{"formula": "Ag2ScGaSe2Te2", "sg": "C2", "xc": "r²SCAN", "CBM effective mass [mₑ]": 0.79}
{"formula": "Mo2S2SeTe", "sg": "P3m1", "xc": "r2SCAN+rVV10", "formation energy per atom [eV/atom]": -0.5}
{"formula": "Ba3GeO5", "sg": "P-43m", "xc": "HSE06", "CBM effective mass [mₑ]": 0.40}
{"formula": "SrCaS2", "sg": "P4/mmm", "case": "-1.5% biaxial strain in the (001) plane", "xc": "PET-MAD-S 1.6 (machine-learned potential)", "energy difference ΔE with respect to the unstrained lattice [meV/atom]": 5.189, "average of the two in-plane principal stresses (tension taken as positive) [GPa]": -2.258}